We ran rev-vdW-DF2 on hafnium digermanide [Cmcm, #63] and found that its lowest optical phonon frequency at Γ (imaginary shown as negative) is 61.12 cm-1.

When In3Ga [I4/mmm, #139] is calculated with PBEsol, the out-of-plane (c-axis) ρλ product is 7.217 10⁻¹⁶ Ω m².

When BiSbS2Te [Cm, #8] is calculated with r²SCAN+D3(BJ), the electron effective mass is 0.43 m_e.

When Ca2H3Br [P-3m1, #164] is calculated with PBEsol, the static dielectric constant ε0 is 13.9.